DFT results

r²SCAN gives Sn on Hf's site next to interstitial H in monoclinic HfO2 (space group P21/c) (charge +1) (remark: such values missed their lab check) an initial-state O 1s core-level binding energy shift relative to the pristine crystal for an atom 3.1 Å from the defect center (higher value of 2 inequivalent site types at that distance) of 0.43 eV, an initial-state chemical shift of the oxygen 1s binding energy for one atom 3.2 Å from the centre of the defect, referenced to the perfect lattice of 0.32 eV, an initial-state chemical shift of the oxygen 1s binding energy for one atom 3.3 Å from the centre of the defect, referenced to the perfect lattice of 0.38 eV, an initial-state chemical shift of the oxygen 1s binding energy for one atom 3.6 Å from the centre of the defect, referenced to the perfect lattice of 0.20 eV, an initial-state chemical shift of the oxygen 1s binding energy for one atom 4.7 Å from the centre of the defect, referenced to the perfect lattice of 0.32 eV and an initial-state chemical shift of the oxygen 1s binding energy for one atom 5.1 Å from the centre of the defect, referenced to the perfect lattice of 0.34 eV.